First-principles data

When Ti₄Ru₃Ir (space group Pmmm) is calculated with DFT (r2SCAN), the states at the Fermi level is 0.36 per eV per atom.
When Ag₃Mn(PO₄)₂ (space group P1̄) is calculated with r2SCAN+U, the elastic constant (C44) is 31.7 GPa, the elastic constant (C55) is 42.6 GPa, the elastic constant (C66) is 42.9 GPa, the elastic constant (C14) is 5.2 GPa, the elastic constant (C15) is -6.2 GPa and the elastic constant (C16) is 8.7 GPa.